Calculated properties

Q: What does r2SCAN+rVV10 give for Mo(CO)6 adsorbed on a full inhibitor layer of butanoic acid (bound by nPrCOOH + NH2* → C4H7O2* + NH3; 4.3 per nm²), less one molecule per cell, on a-Si3N4 with an areal density of 4.3 per nm² for NH2 and 4.3 per nm² for NH (1.16 nm² cell) (remark: one patch of a glass that a learned potential made; the slab has a lower form)?
A: The d_min(O_molecule–H_surface) is 2.48 Å, the height of the precursor Mo atom above the topmost heavy atom of the undisturbed layer is 1.0 Å and the Bader charge of the adsorbate is -0.03 e.